Formula & Functional & Remark & Result \\
\hline
Ge₀.₂₆Sb₀.₄₃Te₀.₃₁ glass & r²SCAN+rVV10 & a learned potential made the glass; this method failed its lab check; its conductivities tend to be low & κ_AF at 600 K 0.167 W/m·K \\
amorphous Ge49Te28Se23 & r²SCAN+rVV10 & a learned potential made the glass; this method failed its lab check; its conductivities tend to be low & κ_AF at 600 K 0.185 W/m·K \\
amorphous Hf51Al36Zr13 oxide & r²SCAN+rVV10 & a learned potential made the glass; this method failed its lab check; its conductivities tend to be low & κ_AF at 100 K 0.379 W/m·K; κ_AF at 150 K 0.551 W/m·K; κ_AF at 200 K 0.688 W/m·K; κ_AF at 250 K 0.791 W/m·K; κ_AF at 400 K 0.964 W/m·K; κ_AF at 500 K 1.02 W/m·K \\
BaO–Bi₂O₃–SiO₂ glass (32.9 mol% BaO, 13.3 mol% Bi₂O₃, 53.8 mol% SiO₂) & r²SCAN+rVV10 & a learned potential made the glass; this method failed its lab check; its conductivities tend to be low & κ_AF at 600 K 0.510 W/m·K \\
SiCaOxNy glass (Si:Ca = 72:28, O:N = 68:32) & r²SCAN+rVV10 & a learned potential made the glass; this method failed its lab check; its conductivities tend to be low & κ_AF at 600 K 1.11 W/m·K \\
amorphous Hf50Lu30La12Si8 oxide & r²SCAN+rVV10 & a learned potential made the glass; this method failed its lab check; its conductivities tend to be low & κ_AF at 100 K 0.396 W/m·K; κ_AF at 150 K 0.530 W/m·K; κ_AF at 200 K 0.629 W/m·K; κ_AF at 250 K 0.699 W/m·K; κ_AF at 400 K 0.809 W/m·K; κ_AF at 500 K 0.842 W/m·K \\
Si₀.₇₆N₀.₂₄ glass (ρ = 2.488 g/cm³) & r²SCAN+rVV10 & a learned potential made the glass; this method failed its lab check; its conductivities tend to be low & κ_AF at 600 K 0.911 W/m·K \\
amorphous Ge17Se48Te35 & r²SCAN+rVV10 & a learned potential made the glass; this method failed its lab check; its conductivities tend to be low & κ_AF at 600 K 0.129 W/m·K \\
amorphous As49Ge19S32 & r²SCAN+rVV10 & a learned potential made the glass; this method failed its lab check; its conductivities tend to be low & κ_AF at 600 K 0.181 W/m·K \\
Ti₀.₈₈Zr₀.₁₂O₂ glass & r²SCAN+rVV10 & a learned potential made the glass; this method failed its lab check; its conductivities tend to be low & κ_AF at 600 K 1.43 W/m·K \\
amorphous Nb67La33 oxide & r²SCAN+rVV10 & a learned potential made the glass; this method failed its lab check; its conductivities tend to be low & κ_AF at 600 K 0.830 W/m·K \\
amorphous Hf74La26 oxynitride with 41% N & r²SCAN+rVV10 & a learned potential made the glass; this method failed its lab check; its conductivities tend to be low & κ_AF at 600 K 0.869 W/m·K \\
In₀.₉₃Zn₀.₀₇O₁.₄₇ glass & r²SCAN+rVV10 & a learned potential made the glass; this method failed its lab check; its conductivities tend to be low & κ_AF at 100 K 0.456 W/m·K; κ_AF at 150 K 0.598 W/m·K; κ_AF at 200 K 0.695 W/m·K; κ_AF at 250 K 0.761 W/m·K; κ_AF at 400 K 0.857 W/m·K; κ_AF at 500 K 0.885 W/m·K \\
SiBaYOxNy glass (Si:Ba:Y = 73:21:6, O:N = 40:60) & r²SCAN+rVV10 & a learned potential made the glass; this method failed its lab check; its conductivities tend to be low & κ_AF at 100 K 0.319 W/m·K; κ_AF at 150 K 0.466 W/m·K; κ_AF at 200 K 0.577 W/m·K; κ_AF at 250 K 0.659 W/m·K; κ_AF at 400 K 0.806 W/m·K; κ_AF at 500 K 0.858 W/m·K \\
amorphous Zn41In28Sn24W7 oxide & r²SCAN+rVV10 & a learned potential made the glass; this method failed its lab check; its conductivities tend to be low & κ_AF at 100 K 0.415 W/m·K; κ_AF at 150 K 0.537 W/m·K; κ_AF at 200 K 0.621 W/m·K; κ_AF at 250 K 0.678 W/m·K; κ_AF at 400 K 0.765 W/m·K; κ_AF at 500 K 0.791 W/m·K \\
Al₀.₅₅Ca₀.₂₆P₀.₁₉O₁.₅₆ glass & r²SCAN+rVV10 & a learned potential made the glass; this method failed its lab check; its conductivities tend to be low & κ_AF at 600 K 1.12 W/m·K \\
Hf₀.₅₈La₀.₂₈Si₀.₀₈Ba₀.₀₆O₁.₈ glass & r²SCAN+rVV10 & a learned potential made the glass; this method failed its lab check; its conductivities tend to be low & κ_AF at 600 K 0.794 W/m·K \\
Ge₀.₂₉Si₀.₃Se₀.₂₂S₀.₁₉ glass & r²SCAN+rVV10 & a learned potential made the glass; this method failed its lab check; its conductivities tend to be low & κ_AF at 600 K 0.247 W/m·K \\
AlLaOxNy glass (Al:La = 67:33, O:N = 62:38) & r²SCAN+rVV10 & a learned potential made the glass; this method failed its lab check; its conductivities tend to be low & κ_AF at 600 K 1.03 W/m·K \\
Ta₀.₅₂Ge₀.₄₈O₂.₂₆ glass & r²SCAN+rVV10 & a learned potential made the glass; this method failed its lab check; its conductivities tend to be low & κ_AF at 100 K 0.331 W/m·K; κ_AF at 150 K 0.430 W/m·K; κ_AF at 200 K 0.498 W/m·K; κ_AF at 250 K 0.547 W/m·K; κ_AF at 400 K 0.637 W/m·K; κ_AF at 500 K 0.668 W/m·K \\
Ge₀.₂₈Te₀.₆₂Se₀.₁ glass & r²SCAN+rVV10 & a learned potential made the glass; this method failed its lab check; its conductivities tend to be low & κ_AF at 600 K 0.130 W/m·K \\
In₀.₈₈Si₀.₁₂O₁.₅₆ glass & r²SCAN+rVV10 & a learned potential made the glass; this method failed its lab check; its conductivities tend to be low & κ_AF at 100 K 0.417 W/m·K; κ_AF at 150 K 0.536 W/m·K; κ_AF at 200 K 0.616 W/m·K; κ_AF at 250 K 0.671 W/m·K; κ_AF at 400 K 0.753 W/m·K; κ_AF at 500 K 0.777 W/m·K \\
carbon-hydrogen glass (75 at.% C and 25 at.% H, ρ = 2.478 g/cm³) & r²SCAN+rVV10 & a learned potential made the glass; this method failed its lab check; its conductivities tend to be low & κ_AF at 600 K 2.62 W/m·K \\
LaAlOxNy glass (La:Al = 56:44, O:N = 70:30) & r²SCAN+rVV10 & a learned potential made the glass; this method failed its lab check; its conductivities tend to be low & κ_AF at 600 K 0.865 W/m·K \\
B₀.₃₂Ge₀.₂₃Zr₀.₂₃Si₀.₂₂O₁.₈₄ glass & r²SCAN+rVV10 & a learned potential made the glass; this method failed its lab check; its conductivities tend to be low & κ_AF at 100 K 0.355 W/m·K; κ_AF at 150 K 0.456 W/m·K; κ_AF at 200 K 0.521 W/m·K; κ_AF at 250 K 0.566 W/m·K; κ_AF at 400 K 0.647 W/m·K; κ_AF at 500 K 0.677 W/m·K \\
In₀.₁₇Ge₀.₂₃Se₀.₆ glass & r²SCAN+rVV10 & a learned potential made the glass; this method failed its lab check; its conductivities tend to be low & κ_AF at 600 K 0.187 W/m·K \\
Hf₀.₈Ba₀.₂O₁.₈ glass & r²SCAN+rVV10 & a learned potential made the glass; this method failed its lab check; its conductivities tend to be low & κ_AF at 600 K 0.801 W/m·K \\
Si₀.₃₃Te₀.₄₉Se₀.₁₈ glass & r²SCAN+rVV10 & a learned potential made the glass; this method failed its lab check; its conductivities tend to be low & κ_AF at 100 K 0.102 W/m·K; κ_AF at 150 K 0.110 W/m·K; κ_AF at 200 K 0.114 W/m·K; κ_AF at 250 K 0.116 W/m·K; κ_AF at 400 K 0.119 W/m·K; κ_AF at 500 K 0.120 W/m·K \\
B₀.₈Si₀.₁₁N₀.₀₉ glass (ρ = 1.850 g/cm³) & r²SCAN+rVV10 & a learned potential made the glass; this method failed its lab check; its conductivities tend to be low & κ_AF at 100 K 0.359 W/m·K; κ_AF at 150 K 0.568 W/m·K; κ_AF at 200 K 0.734 W/m·K; κ_AF at 250 K 0.858 W/m·K; κ_AF at 400 K 1.07 W/m·K; κ_AF at 500 K 1.14 W/m·K \\
Si–B–C–H glass (12 at.% Si, 10 at.% B, 46 at.% C and 32 at.% H, ρ = 2.359 g/cm³) & r²SCAN+rVV10 & a learned potential made the glass; this method failed its lab check; its conductivities tend to be low & κ_AF at 600 K 1.34 W/m·K \\
Ge₀.₃₇Se₀.₆₃ glass & r²SCAN+rVV10 & a learned potential made the glass; this method failed its lab check; its conductivities tend to be low & κ_AF at 100 K 0.146 W/m·K; κ_AF at 150 K 0.157 W/m·K; κ_AF at 200 K 0.163 W/m·K; κ_AF at 250 K 0.166 W/m·K; κ_AF at 400 K 0.169 W/m·K; κ_AF at 500 K 0.170 W/m·K \\
amorphous C52H48 at 1.693 g/cm³ & r²SCAN+rVV10 & a learned potential made the glass; this method failed its lab check; its conductivities tend to be low & κ_AF at 100 K 0.349 W/m·K; κ_AF at 150 K 0.522 W/m·K; κ_AF at 200 K 0.661 W/m·K; κ_AF at 250 K 0.774 W/m·K; κ_AF at 400 K 1.00 W/m·K; κ_AF at 500 K 1.10 W/m·K \\